First-principles data

- rhombohedral BaHf(BO3)2 (space group R-3c, #167): r2SCAN shifted to the HSE06 gap refractive index at long wavelengths 1.76, electronic permittivity 3.08, refractive index at 589 nm 1.77, birefringence at long wavelengths 0.073, birefringence at 589 nm 0.077, Abbe number 58
- hexagonal K3Co2H9 (space group P6_3/mmc, #194): r2SCAN shifted to the HSE06 gap refractive index at long wavelengths 1.68, electronic permittivity 2.82, refractive index at 589 nm 1.71, birefringence at long wavelengths 0.109, birefringence at 589 nm 0.122, Abbe number 31
- trigonal Cs3Pb2MgF9 (space group P-3m1, #164): r2SCAN shifted to the HSE06 gap refractive index at long wavelengths 1.65, electronic permittivity 2.74, refractive index at 589 nm 1.68, birefringence at long wavelengths 0.006, birefringence at 589 nm 0.007, Abbe number 40
- orthorhombic Gd2US5 (space group Pnma, #62): r2SCAN shifted to the HSE06 gap refractive index at long wavelengths 2.73, electronic permittivity 7.45, refractive index at 589 nm 2.97, birefringence at long wavelengths 0.146, birefringence at 589 nm 0.078, onset of direct absorption at 1 per μm 1.68 eV
- NiGeF4 (space group Pmn21): r2SCAN+U shifted to the HSE06 gap refractive index at long wavelengths 1.59, electronic permittivity 2.54, refractive index at 589 nm 1.62, birefringence at long wavelengths 0.009, birefringence at 589 nm 0.013, Abbe number 36
- orthorhombic LiRaYO3 (space group Cmcm, #63): r2SCAN shifted to the HSE06 gap refractive index at long wavelengths 1.91, electronic permittivity 3.64, refractive index at 589 nm 1.94, birefringence at long wavelengths 0.046, birefringence at 589 nm 0.050, Abbe number 41
- trigonal Hg3SnS2F6 (space group P-3m1, #164): r2SCAN shifted to the HSE06 gap refractive index at long wavelengths 1.91, electronic permittivity 3.65, refractive index at 589 nm 1.96, birefringence at long wavelengths 0.131, birefringence at 589 nm 0.145, Abbe number 26
- rhombohedral NaTl2PuI6 (space group R3, #146): r2SCAN+rVV10 shifted to the HSE06 gap refractive index at long wavelengths 1.98, electronic permittivity 3.93, refractive index at 589 nm 2.04, birefringence at long wavelengths 0.040, birefringence at 589 nm 0.045, Abbe number 21
- SrZn2F6 (space group P-31m): r2SCAN shifted to the HSE06 gap refractive index at long wavelengths 1.45, electronic permittivity 2.10, refractive index at 589 nm 1.45, birefringence at long wavelengths 0.007, birefringence at 589 nm 0.007, Abbe number 98
- hexagonal Cr2(NH3)6(NH2)3I3 (space group P6_3/mmc, #194): r2SCAN+rVV10 shifted to the HSE06 gap refractive index at long wavelengths 1.73, electronic permittivity 2.99, refractive index at 589 nm 1.76, birefringence at long wavelengths 0.025, birefringence at 589 nm 0.029, Abbe number 32
- monoclinic C4H2N3O4Rb (space group P2_1/c, #14): r2SCAN+rVV10 shifted to the HSE06 gap refractive index at long wavelengths 1.71, electronic permittivity 2.93, refractive index at 589 nm 1.74, birefringence at long wavelengths 0.375, birefringence at 589 nm 0.405, Abbe number 34
- orthorhombic MgTi2O2(PO4)2 (space group Fdd2, #43): r2SCAN shifted to the HSE06 gap refractive index at long wavelengths 1.86, electronic permittivity 3.47, refractive index at 589 nm 1.91, birefringence at long wavelengths 0.128, birefringence at 589 nm 0.148, Abbe number 27
- KUGeO5 (space group C2/c): r2SCAN+U shifted to the HSE06 gap refractive index at long wavelengths 1.83, electronic permittivity 3.35, refractive index at 589 nm 1.86, birefringence at long wavelengths 0.068, birefringence at 589 nm 0.073, Abbe number 35
- V9Se8 (space group P1): r2SCAN shifted to the HSE06 gap refractive index at long wavelengths 3.92, electronic permittivity 15.4, refractive index at 589 nm 3.85, birefringence at long wavelengths 0.753, birefringence at 589 nm 0.263, onset of direct absorption at 1 per μm 0.96 eV
- Na2Pb3HfS6 (space group C2/m): r2SCAN shifted to the HSE06 gap with spin–orbit coupling refractive index at long wavelengths 2.88, electronic permittivity 8.27, refractive index at 589 nm 3.34, birefringence at long wavelengths 0.238, birefringence at 589 nm 0.406, onset of direct absorption at 1 per μm 2.12 eV
- AuAsO4 (space group C2/c): r2SCAN shifted to the HSE06 gap refractive index at long wavelengths 1.96, electronic permittivity 3.84, refractive index at 589 nm 2.02, birefringence at long wavelengths 0.257, birefringence at 589 nm 0.283, Abbe number 22
- Mg4PuN5 (space group I4/m): r2SCAN shifted to the HSE06 gap refractive index at long wavelengths 2.75, electronic permittivity 7.54, refractive index at 589 nm 3.10, birefringence at long wavelengths 0.102, birefringence at 589 nm 0.017, onset of direct absorption at 1 per μm 2.46 eV
- triclinic C18H14N2O4S (space group P-1, #2): r2SCAN+rVV10 shifted to the HSE06 gap refractive index at long wavelengths 1.83, electronic permittivity 3.35, refractive index at 589 nm 1.89, birefringence at long wavelengths 0.499, birefringence at 589 nm 0.576, Abbe number 18
- hexagonal Na3SmMn3O3(AsO4)3 (space group P6_3/m, #176): r2SCAN+U shifted to the HSE06 gap refractive index at long wavelengths 1.83, electronic permittivity 3.35, refractive index at 589 nm 1.88, birefringence at long wavelengths 0.093, birefringence at 589 nm 0.111, Abbe number 22
- monoclinic TbHoCl6 (space group C2, #5): r2SCAN+rVV10 shifted to the HSE06 gap refractive index at long wavelengths 1.74, electronic permittivity 3.01, refractive index at 589 nm 1.76, birefringence at long wavelengths 0.030, birefringence at 589 nm 0.033, Abbe number 39
- FrHBr2 (space group C2/c): r2SCAN+rVV10 shifted to the HSE06 gap refractive index at long wavelengths 1.65, electronic permittivity 2.72, refractive index at 589 nm 1.68, birefringence at long wavelengths 0.128, birefringence at 589 nm 0.141, Abbe number 34
- tetragonal AgCd2AlTe4 (space group I-42m, #121): r2SCAN+rVV10 shifted to the HSE06 gap refractive index at long wavelengths 2.70, electronic permittivity 7.27, refractive index at 589 nm 3.07, birefringence at long wavelengths 0.012, birefringence at 589 nm 0.020, onset of direct absorption at 1 per μm 1.93 eV
- BaYb2Si3O10 (space group P21/m): r2SCAN shifted to the HSE06 gap refractive index at long wavelengths 1.65, electronic permittivity 2.72, refractive index at 589 nm 1.66, birefringence at long wavelengths 0.025, birefringence at 589 nm 0.027, Abbe number 82
- monoclinic Li4IrTcO6 (space group C2, #5): r2SCAN shifted to the HSE06 gap refractive index at long wavelengths 2.46, electronic permittivity 6.06, refractive index at 589 nm 2.82, birefringence at long wavelengths 0.669, birefringence at 589 nm 1.270, onset of direct absorption at 1 per μm 1.95 eV